Calculated properties

When erbium ruthenate pyrochlore is calculated with HSE (remark: 4f levels left out), the theoretical least direct gap is 1.77 eV.
When CsTlCrCl6 (space group #149) is calculated with HSE, the theoretical least direct gap is 2.74 eV and the theoretical band gap with spin-orbit coupling is 0.99 eV.
We ran HSE on Zr2ON2 (space group P1) and found that its theoretical least direct gap is 2.89 eV and its theoretical band gap with spin-orbit coupling is 2.80 eV.
When Cs2ThI4Br2 (space group #12) is calculated with r²SCAN+rVV10, the theoretical least direct gap is 3.63 eV and the theoretical band gap with spin-orbit coupling is 3.49 eV.
We ran r²SCAN+rVV10 on ErBiI6 (space group #5) (remark: 4f levels left out) and found that its theoretical least direct gap is 3.18 eV.
We ran HSE on Sr8As5H (space group #82) and found that its theoretical least direct gap is 2.22 eV and its theoretical band gap with spin-orbit coupling is 1.93 eV.
When Ac2SeO6 (space group #225) is calculated with HSE, the theoretical least direct gap is 4.71 eV, the theoretical band gap with spin-orbit coupling is 4.71 eV and the theoretical least direct gap with spin-orbit coupling is 4.71 eV.
When K2NaPuF6 (space group #14) is calculated with HSE, the theoretical least direct gap is 3.93 eV.